rev-vdW-DF2//r²SCAN+rVV10 gives the etch step (*Si)2(*SiF)SiF + CF2(g) → (*Si)(*SiF)SiF-CF2-*Si (CF2 inserting into the Si-Si back bond) on Si(100)(2×1) with two F atoms per dimer (one on each Si) (simulation cell of 1.18 nm²) (remark: not checked against measurements) a reactant adsorption energy (negative if bound) of -0.25 eV and a product energy relative to the separated reactants of -1.65 eV.